DFT results

O4 Pd1 Pr2 (111) surface (Cmce) by HSE06, as a correction to r2SCAN (remark: about 0.7 eV more on a face of like energy; 4f levels left out) -> IP (HSE06) 5.41 eV, EA (HSE06) 3.97 eV
Co1 Sn8 (P6̄2m) by r2SCAN+rVV10 -> Wulff shape elongation 1.44, flatness of the Wulff polyhedron 1, fraction of the Wulff shape covered by the predominant {hkl} family 48 %, weighted surface energy γ̄ (Wulff shape) 0.50 J/m2, E_f of a 5 nm nanoparticle 0.228 eV/atom, Wadell sphericity of the Wulff polyhedron 0.93
o-zirconium(IV) nitride by r2SCAN -> density ρ 6.62 g/cm^3, cohesive energy 6.91 eV/atom; vs experiment: Zr3N4 (cubic (c-Zr3N4), I-43d): density = 7.15 g/cm³
Ag1 Al3 Cs2 F12 (011̄2) surface (R3̄m) by band alignment in G0W0 (on r2SCAN's bands) (remark: from the mean of two faces 0.6 eV apart; about 0.3 eV less on a face of like energy; a learned potential puts a cut that couldn't be used 0.06 J/m² lower) -> ionisation energy of the most stable surface (G₀W₀) 9.01 eV, depth of the G0W0 quasiparticle conduction band edge below the vacuum level 1.04 eV
Cd2 Hg2 Se5 Zn1 (I4̄m2) by the study of doping limits (r2SCAN+rVV10, against HSE06's band edges) -> E_CBM − E_pin for n-type doping -0.48 eV, VBM-referenced Fermi energy at the hole-doping limit -0.05 eV
thallium molybdate (C2) by r2SCAN -> density ρ 6.91 g/cm^3, energy relative to the most stable decomposition products -85 meV/atom, cohesive energy 4.70 eV/atom
ordered Mg₀.₂Zn₀.₈O (101̄1) surface (P3m1) by r2SCAN+rVV10 (remark: may be polar) -> surface formation energy 1.6 J/m2
LaAg3S3 (R-3), carriers: electrons by HSE06 -> min[E_CB2(k) − E_CB1(k)] for k near the CBM (HSE06, up to 5 eV) 1.38 eV
Ca1 Cu1 Sb1 (101̄3) surface (P6₃/mmc) by r2SCAN -> surface formation energy 0.8 J/m2
As1 Bi3 Te6 (R3m) by HSE06 -> calculated minimum direct energy gap 0.80 eV, calculated Eg (with SOC) 0.09 eV
Al31 In1 P16 Sb16 (C2) by HSEsol -> V/N 24 A^3/atom
stannite CuZn₂InSe₄ (001) surface by r2SCAN -> surface formation energy 0.6 J/m2
Ba2 F1 In1 O3 (P4/nmm) by r2SCAN -> V/N 17 A^3/atom
2H-SiC (P63mc), Rh on Si's site by r2SCAN, against HSE06's band edges -> donor ionisation energy (EC − ED) 1.47 eV, EA − EV 2.23 eV, deepest defect energy level (above the VBM or below the CBM, whichever is closer) 1.47 eV
luzonite Ga₀.₇₅Al₀.₂₅As (P4̄3m) by DD-RSH-CAM with spin-orbit coupling -> calculated DD-RSH-CAM direct–fundamental gap difference Eg,dir − Eg 0.00 eV
Sc7AsS5 (Cmcm) by r2SCAN+rVV10 -> bulk modulus B 104 GPa